Simulation summary

crystal  space group  system  theory  remark  result
SrPbTi<sub>2</sub>O<sub>6</sub>  P4/mmm  (001) biaxial strain, ε = -2%  DFT (LDA)  doubtful  directional harmonic mean hole mass ⟨1/m<sub>h</sub>*⟩⁻¹ 0.767 mₑ
In<sub>2</sub>GaAlO<sub>6</sub>  Cm  under uniaxial strain of +1.6% in the [010] direction  DFT-PBE  doubtful  directional harmonic mean hole mass ⟨1/m<sub>h</sub>*⟩⁻¹ 4.517 mₑ
KI  Pm-3m  +0.8% biaxial strain in the (110) plane  rSCAN  doubtful  directional harmonic mean hole mass ⟨1/m<sub>h</sub>*⟩⁻¹ 0.844 mₑ
Cu<sub>2</sub>Cd<sub>3</sub>P<sub>10</sub>  R3m  under uniaxial strain of +1% in the [1-100] direction  DFT-PBE  doubtful  directional harmonic mean hole mass ⟨1/m<sub>h</sub>*⟩⁻¹ 0.465 mₑ
Hf<sub>3</sub>N<sub>2</sub>O<sub>3</sub>  Cmcm  -  DFT-PBE  -  directional harmonic mean hole mass ⟨1/m<sub>h</sub>*⟩⁻¹ 0.951 mₑ
m-zirconium dioxide  -  (010) biaxial strain, ε = +0.8%  rev-vdW-DF2  doubtful  directional harmonic mean hole mass ⟨1/m<sub>h</sub>*⟩⁻¹ 2.507 mₑ
In2B2N3P  Pmm2  at 2 GPa  rev-vdW-DF2  doubtful  directional harmonic mean hole mass ⟨1/m<sub>h</sub>*⟩⁻¹ 0.414 mₑ
NaLaZr<sub>2</sub>O<sub>6</sub>  P4/mmm  8 GPa  DFT-PBE  doubtful  directional harmonic mean hole mass ⟨1/m<sub>h</sub>*⟩⁻¹ 1.425 mₑ
CdZnSSe  Pmm2  -  PBE+D3(BJ)  -  directional harmonic mean hole mass ⟨1/m<sub>h</sub>*⟩⁻¹ 0.249 mₑ
defect chalcopyrite zinc thiogallate  I-4  (001) biaxial strain, ε = +2%  DFT-PBEsol  -  directional harmonic mean hole mass ⟨1/m<sub>h</sub>*⟩⁻¹ 0.476 mₑ; strain energy 3.056 meV/atom; average in-plane stress (tensile positive) 1.255 GPa
rock-salt ytterbium monoxide  -  -  DFT-PBE  4f levels left out  directional harmonic mean hole mass ⟨1/m<sub>h</sub>*⟩⁻¹ 0.671 mₑ
GaAl<sub>3</sub>N<sub>4</sub>  Pm  -  PBE+D4  -  directional harmonic mean hole mass ⟨1/m<sub>h</sub>*⟩⁻¹ 0.700 mₑ
LaInV<sub>2</sub>O<sub>8</sub>  I-4m2  fixed LaYV<sub>2</sub>O<sub>8</sub> cell  DFT (r2SCAN)  doubtful  directional harmonic mean hole mass ⟨1/m<sub>h</sub>*⟩⁻¹ 4.029 mₑ
Y4As2Te3  P-43m  -  DFT (r2SCAN)  doubtful: the gap is so narrow that the bands may be inverted  directional harmonic mean hole mass ⟨1/m<sub>h</sub>*⟩⁻¹ 0.579 mₑ
WMoO<sub>6</sub>  Cmm2  6 GPa  DFT-PBE  doubtful  directional harmonic mean hole mass ⟨1/m<sub>h</sub>*⟩⁻¹ 1.782 mₑ
Rh2O3(II)-type indium(III) oxide  -  (001) biaxial strain, ε = +0.5%  DFT (r2SCAN)  doubtful  directional harmonic mean hole mass ⟨1/m<sub>h</sub>*⟩⁻¹ 2.124 mₑ
yttrium scandate (YScO<sub>3</sub>)  P6<sub>3</sub>/mmc  -  DFT-PBE  doubtful  directional harmonic mean hole mass ⟨1/m<sub>h</sub>*⟩⁻¹ 1.401 mₑ
Ga2CS  P3m1  -  DFT (LDA)  -  directional harmonic mean hole mass ⟨1/m<sub>h</sub>*⟩⁻¹ 0.365 mₑ; VRH shear modulus G 59.89 GPa; VRH Young's modulus 149.4 GPa; c<sub>11</sub> 227.7 GPa; c<sub>12</sub> 66.61 GPa
Rb<sub>2</sub>SrPbBr<sub>6</sub>  P2<sub>1</sub>/c  under uniaxial strain of -2.4% in the [100] direction  DFT (LDA)  -  directional harmonic mean hole mass ⟨1/m<sub>h</sub>*⟩⁻¹ 0.502 mₑ
YInGeSiO<sub>7</sub>  P1  (001) biaxial strain, ε = +2%  DFT-PBEsol  doubtful  directional harmonic mean hole mass ⟨1/m<sub>h</sub>*⟩⁻¹ 2.285 mₑ
Y2Zr2O5Se2  I4/mmm  at 4 GPa  DFT (r2SCAN)  -  directional harmonic mean hole mass ⟨1/m<sub>h</sub>*⟩⁻¹ 0.537 mₑ
Ge<sub>3</sub>Si<sub>3</sub>N<sub>8</sub>  C2  under uniaxial strain of +1.2% in the [001] direction  DFT (LDA)  doubtful  directional harmonic mean hole mass ⟨1/m<sub>h</sub>*⟩⁻¹ 1.361 mₑ
GeSi5N8  Pm  +4.5% shear strain between [010] and [001]  DFT-PBEsol  -  directional harmonic mean hole mass ⟨1/m<sub>h</sub>*⟩⁻¹ 1.056 mₑ; strain energy 6.065 meV/atom; stress in shear 3.997 GPa
Ge<sub>4</sub>SSe<sub>3</sub>  Pm  (001) biaxial strain, ε = +2%  rev-vdW-DF2  -  directional harmonic mean hole mass ⟨1/m<sub>h</sub>*⟩⁻¹ 0.576 mₑ; strain energy 4.836 meV/atom; average in-plane stress (tensile positive) 1.690 GPa
Ga2Al3P2As3  Imm2  -2% biaxial strain in the (100) plane  DFT-PBE  -  directional harmonic mean hole mass ⟨1/m<sub>h</sub>*⟩⁻¹ 0.232 mₑ; strain energy 8.883 meV/atom; average in-plane stress (tensile positive) -3.162 GPa
SnSi3O8  P2/m  -  DFT-PBEsol  -  directional harmonic mean hole mass ⟨1/m<sub>h</sub>*⟩⁻¹ 1.420 mₑ
YScF<sub>6</sub>  P-3m1  -  DFT-PBE  doubtful  directional harmonic mean hole mass ⟨1/m<sub>h</sub>*⟩⁻¹ 3.024 mₑ
As<sub>3</sub>N<sub>5</sub>  Imm2  (100) biaxial strain, ε = -1.2%  r2SCAN+rVV10  -  directional harmonic mean hole mass ⟨1/m<sub>h</sub>*⟩⁻¹ 1.392 mₑ; strain energy 2.407 meV/atom; average in-plane stress (tensile positive) -2.534 GPa
BaNCTeCl  P21/m  -  DFT-PBE  doubtful  directional harmonic mean hole mass ⟨1/m<sub>h</sub>*⟩⁻¹ 1.710 mₑ
GaGeInO<sub>4</sub>  R3m  -  DFT (LDA)  -  directional harmonic mean hole mass ⟨1/m<sub>h</sub>*⟩⁻¹ 3.179 mₑ
KLaHfZrO<sub>6</sub>  F-43m  -  DFT-PBEsol  doubtful  directional harmonic mean hole mass ⟨1/m<sub>h</sub>*⟩⁻¹ 1.348 mₑ
ZrPtS<sub>4</sub>  P2/c  2 GPa  r2SCAN+D3(BJ)-ATM  -  directional harmonic mean hole mass ⟨1/m<sub>h</sub>*⟩⁻¹ 0.621 mₑ